Computed values

DFT (PBE) run on In2Ga4PSb5 (space group Pm, No. 6), magnesium dopant on an indium site (Mg_In) (next to 4 Sb), sublattice concentration 1/4 finished: substitution energy = 0.00 eV
DFT-LDA run on VMn2Al (space group Fm-3m), Ni substituting for Al, 25% Ni (remark: doubtful) finished: density of electronic states g(E) within roughly 0.4 eV on either side of the Fermi level = 0.970 states/eV per atom, near-EF spin polarization = -42.97 %, cell spin magnetic moment = 11.09 μB, maximum spin magnetic moment on a single atom = 1.819 μB
PET-OMAD-S (machine-learned potential) run on Ni2InSn(110) surface (space group Fm-3m, No. 225), 4.5 Å thick film finished: γ_surf = 0.76 J/m2
DFT (PBEsol) run on Hg2P3Cl (space group C2/c), (001) surface, 11.2 Å film finished: VBM depth below vacuum = 5.16 eV
DFT (PBE) run on Mg4SnSiO8 (space group F-43m, No. 216) (remark: doubtful) finished: directionally averaged hole effective mass (harmonic mean) = 3.663 m₀
r2SCAN+D3(BJ)-ATM run on ScInN2(11-20) surface (space group P3m1, No. 156), 7.1 Å thick film finished: γ_surf = 1.76 J/m2
DFT-LDA run on chalcopyrite MgSiN2 (space group I-42d), neutral Mg vacancy, 32-atom cell finished: calculated largest energy gap near the Fermi level = 2.648 eV, calculated E_gap (HOMO-LUMO) = 0.034 eV [expt.: undoped MgSiN2 (Pna21): band gap = 5.6 eV (X-ray emission and absorption)]
DFT (PBE) run on AlIn3 (space group I4/mmm, No. 139) finished: atomic volume = 25.2 Å^3/atom
r2SCAN meta-GGA run on ScAlO3 (space group R-3, No. 148), neutral aluminum monovacancy (V_Al), periodic cell with 40 atoms finished: cell spin magnetic moment = 3 μB, maximum spin magnetic moment on a single atom = 0.405 μB
PBE+U run on 3R-CuInO2, mercury dopant on an indium site (Hg_In), sublattice concentration 1/7 finished: cell spin magnetic moment = 0.997 μB, maximum spin magnetic moment on a single atom = 0.160 μB
PBEsol+D3 run on HgZnTe2 (space group R3m, No. 160), aluminum dopant on a zinc site (Al_Zn), sublattice concentration 1/7 (remark: doubtful: it includes the strain energy of another functional's geometry) finished: substitution energy = 0.80 eV
SevenNet-l3i5 (machine-learned potential) run on MgZnO2 (space group Pm, No. 6), antimony dopant on a magnesium site (Sb_Mg) (site 3 of 3), sublattice concentration 1/6 finished: substitution energy = 4.89 eV
DFT-LDA run on BaSnS2(010) surface (space group P21/c, No. 14), 5.9 Å thick film finished: calculated minimum direct band gap = 1.976 eV [expt.: bulk BaSnS2 (monoclinic, P21/c): band gap = 2.4 eV]
DFT (PBEsol) run on TiNbSi4(110) surface (space group F222, No. 22), 8.3 Å thick film finished: work function Φ = 4.27 eV
r2SCAN meta-GGA run on SiSn (space group P-6m2), Pb substituting for Sn, 5.56% Pb finished: calculated largest energy gap near the Fermi level = 0.214 eV, calculated E_gap (HOMO-LUMO) = 0.214 eV
PBE+D3(BJ) run on BiSbTe3 (space group C2/m, No. 12), 2D form, layer number N = 1 finished: cleavage energy = 0.46 J/m2